Calculated properties

* uranium iron germanide UFe₆Ge₆ (P6/mmm, hexagonal): PBEsol crystallographic density D_x 9.630 g/cc, nearest-neighbor distance averaged over all atoms 2.491 angstrom, a-axis length 5.006 angstrom, unit-cell parameter c 8.016 angstrom, mean distance d_avg of the 10 nearest atoms from the Fe site 2.513 angstrom
* yttrium scandium indium nitride YSc₂In₂N₅ (Immm, orthorhombic): r2SCAN crystallographic density D_x 6.294 g/cc, nearest-neighbor distance averaged over all atoms 2.286 angstrom
* ordered LaCd₀.₅Zn₀.₅BiO (P4̄m2, tetragonal): PBEsol crystallographic density D_x 8.417 g/cc, nearest-neighbor distance averaged over all atoms 2.645 angstrom, a-axis length 4.289 angstrom, unit-cell parameter c 9.712 angstrom, mean distance d_avg of the 4 nearest atoms from the Bi site 2.878 angstrom
* ordered Ba₀.₅Sr₀.₅CoO₃ (P4/mmm, tetragonal), initialized in the P4/m phase: r2SCAN crystallographic density D_x 6.338 g/cc, nearest-neighbor distance averaged over all atoms 2.085 angstrom, a-axis length 5.476 angstrom, unit-cell parameter c 3.833 angstrom, shortest distance between cobalt and a neighbouring atom 1.917 angstrom
* niobium vanadium carbide Nb₂VC (P6₃/mmc, hexagonal): r2SCAN crystallographic density D_x 7.133 g/cc, nearest-neighbor distance averaged over all atoms 2.357 angstrom, a-axis length 3.093 angstrom, unit-cell parameter c 13.98 angstrom, mean distance d_avg of the 12 nearest atoms from the V site 2.972 angstrom
* germanium(IV) selenide (P4₁2₁2, tetragonal): HSE06 crystallographic density D_x 4.508 g/cc, nearest-neighbor distance averaged over all atoms 2.347 angstrom, a-axis length 6.247 angstrom, unit-cell parameter c 8.705 angstrom, mean distance d_avg of the 2 nearest atoms from the Se site 2.372 angstrom [observed: GeSe2 (amorphous): density 4.16 g/cm³ (293 K)]
* ordered Mg₀.₅Zn₀.₅S₀.₇₅Te₀.₂₅ (Pmmm, orthorhombic): r2SCAN crystallographic density D_x 4.419 g/cc, nearest-neighbor distance averaged over all atoms 2.574 angstrom, a-axis length 3.678 angstrom, lattice parameter b 5.516 angstrom, unit-cell parameter c 7.468 angstrom, mean distance d_avg of the 6 nearest atoms from the Zn site 2.671 angstrom
* intermetallic Cr₃CoAl₄ (P4/mmm, tetragonal): r2SCAN crystallographic density D_x 5.041 g/cc, nearest-neighbor distance averaged over all atoms 2.566 angstrom, a-axis length 2.986 angstrom, unit-cell parameter c 11.93 angstrom, mean distance d_avg of the 8 nearest atoms from the Co site 2.502 angstrom
* intermetallic CrMn₂Al₅ (I4/mmm, tetragonal): PBEsol crystallographic density D_x 4.563 g/cc, nearest-neighbor distance averaged over all atoms 2.576 angstrom, a-axis length 3.810 angstrom, unit-cell parameter c 14.88 angstrom, mean distance d_avg of the 12 nearest atoms from the Cr site 2.740 angstrom
* 18R-zinc monosulfide: PBEsol crystallographic density D_x 4.205 g/cc, nearest-neighbor distance averaged over all atoms 2.320 angstrom, a-axis length 3.787 angstrom, unit-cell parameter c 55.76 angstrom, mean distance d_avg of the 4 nearest atoms from the Zn site 2.321 angstrom [observed: a = 3.822, c = 46.79 Å (15R, hexagonal axes); ZnS (wurtzite, P63mc): density 4 g/cm³ (293 to 298 K)]
* Cu₆SiO₈ (F4̄3m, cubic): HSE06 crystallographic density D_x 4.075 g/cc, nearest-neighbor distance averaged over all atoms 1.813 angstrom, a-axis length 9.568 angstrom, mean distance d_avg of the 2 nearest atoms from the Cu site 1.901 angstrom
* lead mercury zinc telluride Pb₂HgZn₂Te₅ (R3m, rhombohedral): r2SCAN crystallographic density D_x 6.313 g/cc, nearest-neighbor distance averaged over all atoms 2.834 angstrom, a-axis length 4.474 angstrom, unit-cell parameter c 62.98 angstrom, mean distance d_avg of the 4 nearest atoms from the Pb site 3.152 angstrom
* ScSbSTe₂ (Cm, monoclinic): PBEsol crystallographic density D_x 5.244 g/cc, nearest-neighbor distance averaged over all atoms 2.710 angstrom, a-axis length 18.45 angstrom, lattice parameter b 3.931 angstrom, unit-cell parameter c 7.940 angstrom, angle between the a and c axes of the conventional cell 93.20 °
* lanthanum nickel iron silicide La₂NiFeSi₄ (Amm2, orthorhombic): r2SCAN crystallographic density D_x 5.722 g/cc, nearest-neighbor distance averaged over all atoms 2.547 angstrom, a-axis length 4.084 angstrom, lattice parameter b 4.232 angstrom, unit-cell parameter c 16.95 angstrom, mean distance d_avg of the 4 nearest atoms from the Ni site 2.337 angstrom
* titanium cobalt ruthenium silicide Ti₃Co₂RuSi₃ (Cm, monoclinic): r2SCAN crystallographic density D_x 5.520 g/cc, nearest-neighbor distance averaged over all atoms 2.340 angstrom, a-axis length 13.00 angstrom, lattice parameter b 3.862 angstrom, unit-cell parameter c 5.895 angstrom, angle between the a and c axes of the conventional cell 114.7 °
* intermetallic WMnFeGa (P4̄2m, tetragonal): r2SCAN crystallographic density D_x 12.15 g/cc, nearest-neighbor distance averaged over all atoms 2.508 angstrom, a-axis length 5.871 angstrom, unit-cell parameter c 5.778 angstrom